Calculated properties

reaction Al(N(CH3)2)2* + CuCl* → Al(N(CH3)2)2Cl* + Cu* on Al/Cu-terminated θ-CuAl2(101)
functional: harmonic transition-state theory on RPBE//rev-vdW-DF2
200 °C forward rate constant per site at unit coverages, log10(k/s⁻¹): 13.0
300 °C forward rate constant per site at unit coverages, log10(k/s⁻¹): 13.1
400 °C forward rate constant per site at unit coverages, log10(k/s⁻¹): 13.1
log10 of the reverse rate constant in s⁻¹ at 300 °C, per site at unit coverages: 8.5

one fluorine atom introduced into the amorphous Hf41Si11N48 structure, in one cell, at the highest saddle of the easiest endless path, with nearby atoms Hf 2.12, Hf 2.12, Hf 2.20, N 2.40 Å away, without zero-point energy
functional: DFT-r2SCAN
remark: not checked against measurements; for H in metallic glasses such barriers are mostly above the measured ones; a learned potential made the glass
overall activation barrier per atom for permeation from F2 in the gas phase: -2.80 eV

Ge at the Σ7 (0001) twist GB in hcp Ru, substituting on the most open Ru site, one solute atom per 1.33 nm²
functional: DFT-r2SCAN
remark: this method missed its lab check
energy of the segregated solute minus that of the solute on a substitutional site in bulk Ru: -0.71 eV

H2PO4⁻-mediated Si–N bond breaking in the Si(NH2)F2-N(SiH3)2 cluster model of silicon nitride in water, 3 further explicit waters, etchant at 1 mol/L, associative path
functional: r2SCAN-D4/SMD//B3LYP-D4
remark: this method missed its lab check
Gibbs free energy of the reactant complex relative to the separated reactants at 25 °C: 18.9 kJ mol⁻¹
G_rel of the 1st intermediate (adduct, T = 25 °C, referenced to separated reactants): -7.5 kJ mol⁻¹
ΔG(separated reactants → TS2) at 25 °C with 2 H transfers in TS2: -7.9 kJ mol⁻¹
second-intermediate free energy referenced to the free reactants (adduct, 25 °C): -32.7 kJ mol⁻¹
ΔG(isolated reactants → TS3) at 25 °C with the Si-O bond forming in TS3: -10.5 kJ mol⁻¹
ΔG(INT3, adduct) vs. separated reactants at 25 °C: -34.2 kJ mol⁻¹

Al(CH3) adsorbed on Al/Rh-terminated RhAl(110) precovered with 8.9 C per nm², 1.01 nm² cell
functional: rev-vdW-DF2
remark: this method missed its lab check on clean surfaces; the surface itself rearranges; the layer rearranges into a lower form than its reference; may include a further rebuilding of the surface; the layer is metastable
reaction energy of formation from solid aluminum, gaseous CH4 and gaseous H2: -1.71 eV
adsorption energy difference from the bare surface (positive if weaker): -0.76 eV

wurtzite AlN [P63mc], Mg on Al's site next to Si on Al's site, charge +1, spin 1/2, about C1 symmetry, nucleus: Si with 4 N at 1.74 to 1.79 Å, part of the defect, 3.78 Å from the atom with the most spin
functional: r2SCAN on HSE06 geometries
Voronoi atomic spin population ρ: 0.000 electrons

reaction Ni(tmeda)Cl2(g) + 5/3 Al(CH3)3(g) → NiAl(s) + 2/3 AlCl3(g) + tmeda(g) + 5/2 C2H4(g) + 5/2 H2(g), tmeda: tetramethylethylenediamine
functional: rev-vdW-DF2
remark: this method missed its lab check, putting depositions too far uphill
reaction energy without zero-point or thermal corrections: -0.13 eV
reaction free energy ΔG(T = 200 °C, pi = 1 bar for each gas): -2.85 eV
reaction free energy ΔG(T = 300 °C, pi = 1 bar for each gas): -3.30 eV
reaction free energy ΔG(T = 400 °C, pi = 1 bar for each gas): -3.76 eV

V_Si near the HfO2/Si(001) interface, 1.7 Å into the Si from interface 1, the upper (001) face of Si against HfO2, at a site bonded to 4 Si
functional: DFT-HSE06
remark: one site in one model; the defect moves or rebonds away from this site
shortest Si–Si internuclear distance across the vacancy with defect charge q = -1: 2.36 Å
largest atomic Hirshfeld spin population, on Si, charge state -1: 0.18 μ_B

second intermediate in the aqueous cleavage of the Si-O bond of Si(OSiH3)2(OH)-OSiH3 (a cluster model of SiO2) by HF with HCl, 3 further explicit waters, etchant at 1 mol/L, its parts already together, associative path; at this point: adduct
functional: ωB97M-V/SMD//B3LYP-D4
Wiberg index of the scissile Si–O bond to the leaving group: 0.67
IAO charge on the leaving O: -1.01 e

MgO [Fm-3m], Pd on Mg's site, charge +1, spin 1/2, about D4h symmetry
functional: DFT-HSE06
integrated spin density summed over all Mg sites: 0.01 electrons
integrated spin density summed over all O sites: 0.38 electrons
integrated spin density summed over all Pd sites: 0.61 electrons

molybdenum [Im-3m, #229], Ru_Mo–S_Mo defect pair, 108-site supercell
functional: DFT-r2SCAN
remark: this method missed its lab check on indium's pairs in Cu and Ag
binding energy of the lowest-energy configuration found (positive = attractive): 0.375 eV

clean (100) facet of the cubic polymorph of TaN (distorted structure), surface Ta atom (bonded to 4 N, and to N of the adsorbate; 0.5 Å below the adsorbate-free surface's top heavy atom) beside intact adsorbed W(NtBu)2(NMe2)2, coverage 0.65 per nm²
functional: PBEsol ΔSCF on r2SCAN+rVV10 geometries
remark: its lab check passed, but had no case like this; the thin slab distorts; the surface is metastable, as it has a lower form; the slab is probably too thin, so it may be 0.4 eV off; at best metastable, as a reacted form is lower; a bond of the surface opens
EB(Ta 4f7/2) − EB(substrate Ta 4f7/2): -0.60 eV

ferroelectric orthorhombic hafnium oxide, nearest-neighbor Si_Hf–Ti_Hf pair, charge -3, spin 3/2, about C1 symmetry, nucleus: O with 1 Si at 1.70 Å and 2 Hf at 2.09 to 2.23 Å, 3.18 Å from the atom with the most spin
functional: r2SCAN on HSE06 geometries
remark: a state with opposed spins is lower; the ground state is unsure; the electron may be partly the host's own; the sign means little, as η is near 1
¹⁷O quadrupole coupling constant: 3.44 MHz

perovskite SrTiO3 with 2 Bi for Sr and 2 Sc for Ti in 8 formula units, one quasi-random cell, stress-free, space group Cc, pseudocubic axes a ≤ b ≤ c
functional: DFT (LDA)
remark: the same calculation in PBEsol on the r2SCAN+rVV10 structure missed its lab check
high-frequency dielectric constant along a: 6.00
ε∞ along b: 5.86
high-frequency dielectric constant along c: 5.86

reaction of SiH(CH3)3 with CH3CH2OH to form SiH(CH3)2(OCH2CH3) and CH4 in the gas phase
functional: ωB97M-V//ωB97X-D3(BJ)
remark: this method missed its lab check on activation energies
ΔH‡ (298 K, singlet path, vs. separated reactants): 170.3 kJ mol⁻¹

In/W co-substituted anatase TiO2 with 2 In and 1 W on the Ti sublattice per 16 f.u., lowest arrangement found, stress-free, space group C2, the ideal anatase cell's axes a ≤ b
functional: DFT (LDA)
remark: the same calculation in PBEsol on the r2SCAN+rVV10 structure missed its lab check
high-frequency dielectric constant along a: 6.40
ε∞ along b: 6.40
high-frequency dielectric constant along c: 5.83

Mg substituting for one Si atom at a depth of 5.0 Å in Ni/Si-terminated NiSi(010), axes b < a < c
functional: rev-vdW-DF2
height h of Mg above the top atoms of the bare surface: -4.91 Å
distance of Mg from the ideal lattice position: 0.15 Å
d_min(Mg–Ni): 2.43 Å
d_min(Mg–Si): 2.73 Å
Mg Bader charge: 1.48 e
largest host-lattice atomic displacement u_max: 0.27 Å

Zn4SeS3 [P-43m], Ce on Zn's site, an ordered alloy
functional: DD-RSH-CAM
remark: not checked against measurements
max. stable charge state q: 1 e
lowest stable net charge: -1 e

monoclinic zirconia, nearest-neighbor Sc_Zr–Ta_Zr pair, in its lowest form at each charge
functional: DFT-HSE06
remark: its two charges lie on unlike sites or axes; not checked against measurements
charge-state transition level (0/1−) referenced to the VBM: 4.82 eV
shift per unit pressure of the (0/-1) defect level measured from the valence band edge, ET − EV: 11 meV/GPa
d(EC − ET)/dp, 0/-1 level: -14 meV/GPa

F-43m InP host with titanium incorporated at 3.12% of the indium lattice positions (6.1×10²⁰ cm⁻³), periodic array of neutral dopants, at the undoped r2SCAN+rVV10 lattice, site symmetry -42m, no spin-orbit coupling
functional: TASK on r2SCAN geometries
remark: not checked against measurements; another form is close in energy, and other methods may prefer it
VBM energy of the doped crystal relative to the pristine VBM, after alignment at the host cores: -0.091 eV
valence-band-edge spectral weight after doping: 91 %
Ti contribution to the valence band maximum: 2.8 %
valence band edge spin splitting (minority minus majority): 0.021 eV
CBM shift upon doping, with host-core alignment: 0.058 eV
Bloch character retained by the conduction band edge: 95 %

ZnF2(110), ligand transfer F* + SOCl2 → Cl* + SOFCl, which hands Cl to a top Zn atom (originally bonded to 5 F), 1.65 nm² cell
functional: rev-vdW-DF2//r2SCAN+rVV10
remark: not checked against measurements
adsorption energy before reaction (negative if bound): -0.89 eV
E_rxn, isolated reactants to isolated products: -0.08 eV
ΔE from separated reactants to adsorbed products, prior to desorption: -0.29 eV
E_des(product): 0.22 eV
reaction energy from the separated reactants to the separated products, in the surface's lowest form found: -0.27 eV

amorphous Ga-Zn-O with Ga:Zn = 1:5, O atom (of a hydroxyl; neighbours Zn at 1.95 Å (which has 4 O), Zn at 2.00 Å (4 O); H at 0.983 Å; 0.98 Å from the defect) at interstitial H (charge +1; as a hydroxyl; nearest metals Zn at 2.4 Å, Zn at 2.6 Å, Zn at 3.1 Å, Ga at 3.1 Å and Zn at 3.1 Å), 1 eV broadening, energy scale calibrated to ZnO's measured peak
functional: r2SCAN with half a core hole
remark: not checked against measurements; a learned potential made the glass
absolute height of the 1st of 2 peaks in the oxygen K-edge absorption spectrum: 0.93 Mb
σ_peak (O K-edge, 2nd of 2 peaks): 1.37 Mb

3C-gallium phosphide, gold hopping between interstitial positions, path: the lowest for long-range travel, charge +1
functional: DFT-HSE06
remark: a rival form or path lies close; not checked against measurements
lowest eigenvalue of the saddle-point elastic dipole tensor relative to the orientation-averaged ground state (positive for lattice expansion): -5.5 eV
intermediate principal component of the activation elastic dipole, saddle point minus orientation-averaged ground state (positive if it expands the crystal): -2.2 eV
maximum eigenvalue of the elastic dipole difference P_saddle − ⟨Pgs⟩, with ⟨ ⟩ the average over orientations (positive = expansive): 5.7 eV

thermal ALD cycle Ir(CH2CHCH2)3 / purge / HCOOH / purge for Ir on Ir(211), doses: 10 Pa for 2 s then 100 Pa for 10 s, with 5 s purges
functional: a mean-field microkinetic model on r2SCAN+rVV10//rev-vdW-DF2 (worse than guessing on published processes)
remark: this model missed its lab check; every site acts as a step edge in the model; the precursor already loosens a ligand as it lands; the model has no sink for the precursor's carbon, so any that stays limits growth; unlimited, CVD-like growth from an endless supply of gas, with solid C favoured
net number of Ir atoms deposited per unit area per cycle at 100 °C: 13 atoms/nm²

GaN with dual cation substitution by Mg (25%) and Mo (8.33%) in the layered-hexagonal (h-BN-type) phase, layers held planar, stress-free, one quasi-random Ga32Mg12Mo4N48 cell
functional: DFT (LDA)
remark: not checked against measurements; an electronic state is unsure; a structure has almost no gap, so the k-mesh may be too coarse
relative energy with respect to the wurtzite phase: 238.1 meV per formula unit

Si2Cl6 adsorbed on Si-terminated tetragonal MoSi2(112) precovered with 3.0 (Cp) per nm², 1.65 nm² cell
functional: rev-vdW-DF2
remark: this method missed its lab check on clean surfaces; the search may have missed a lower arrangement of the layer
binding energy to the surface (negative if bound): -0.61 eV

amorphous In-Zn-O with In:Zn = 2:1, Zn atom (bonded to 3 O; to 4 O without the defect; 2.27 Å from the defect) at an O vacancy (charge 0; the missing O was bonded to 1 In and 3 Zn; nearest metals Zn at 1.9 Å, In at 2.2 Å, Zn at 2.3 Å, Zn at 2.3 Å and In at 3.3 Å)
functional: DFT-r2SCAN
remark: not checked against measurements; a learned potential made the glass; includes a lasting rearrangement of the glass; with the core hole its sign may differ
initial-state Zn 1s core-level binding energy shift relative to the Zn average in the defect-free film: 0.21 eV
change in the atom's initial-state Zn 1s binding energy on introducing the defect: 0.76 eV

the reaction Rh(Me-amd)(CO)2* → Rh(CO)2* + Me-amd* on Rh(111) precovered with 10.2 Si per nm², 1.57 nm² cell, Me-amd: N,N'-dimethylacetamidinate
functional: harmonic transition-state theory on r2SCAN+rVV10//rev-vdW-DF2
remark: the same calculation in rev-vdW-DF2 missed its lab check on clean surfaces' barriers; the surface itself rearranges; the slab's lower magnetic state isn't used; may be too fast, as any rise to the separated fragments isn't counted
log10 of the rate constant of the forward reaction in s⁻¹ at 200 °C: 11.1
log10 of the rate constant of the forward reaction in s⁻¹ at 300 °C: 11.4
log10 of the rate constant of the forward reaction in s⁻¹ at 400 °C: 11.6
log10 of the reaction probability per gas-surface collision at 300 °C: 0.0

h-boron nitride [P63/mmc, #194], nearest-neighbor C_B–Mg_B pair, at the measured lattice, charge -1, spin 1/2, about C1 symmetry, nucleus: Mg with 4 N at 1.88 to 2.23 Å, part of the defect, 2.75 Å from the atom with the most spin
functional: DD-PBE0 on HSE06 geometries
remark: this charge is never the stable one; the isotropic part lacks core polarization
A_iso(²⁵Mg): -6.30 MHz
anisotropic ²⁵Mg hyperfine coupling constant b (A∥ = a + 2b): -0.62 MHz

amorphous GeSe2, reaction Se-Se + H2 → Se-H + H-Se of one molecule with one Se-Se bond, at one 2.35 Å bond picked as typical, with the attacked Se bonded to 1 Se and 1 Ge, and the leaving Se to 1 Se and 1 Ge at an angle of 94° to the bond
functional: r2SCAN+rVV10
remark: not checked against measurements; a learned potential made the glass
energy of the unreacted molecule adjacent to the bond vs. the isolated molecule and guest-free glass: -0.12 eV

4H-silicon carbide, nearest-neighbor Ti_Si–N_i pair, in its lowest form at each charge
functional: DFT-r2SCAN
remark: the spin is unsure; not checked against measurements
lowest eigenvalue of the elastic dipole tensor in charge state +1, with the Fermi level at the VBM (positive for lattice expansion): 13.6 eV
intermediate principal component of the defect elastic dipole in charge state +1, Fermi energy at the valence-band maximum, positive for a defect that expands the host: 15.5 eV
largest elastic dipole eigenvalue at charge +1, Fermi energy at the valence-band maximum (positive if the lattice expands): 30.2 eV

the aqueous cleavage of the Si-B bond of SiF3-BH3⁻ (a cluster model of boron-doped silicon) by water, 3 further explicit waters, in pure water, associative path
functional: PBE0-D3(BJ)/SMD//B3LYP-D4
remark: this method missed its lab check
Gibbs free energy of the reactant complex relative to the separated reactants at 25 °C: 23.5 kJ mol⁻¹
ΔG(separated reactants → TS1) for Si-O formation with 2 H transfers at 25 °C: 115.6 kJ mol⁻¹
G_rel of the 1st intermediate (adduct, T = 25 °C, referenced to separated reactants): 97.3 kJ mol⁻¹
G(TS2) − G(separated reactants) for H transfer at 25 °C: 135.1 kJ mol⁻¹
second-intermediate free energy referenced to the free reactants (adduct, 25 °C): 9.3 kJ mol⁻¹
ΔG‡ for Si-B bond cleavage via TS3 measured from the separated reactants at 25 °C: 30.6 kJ mol⁻¹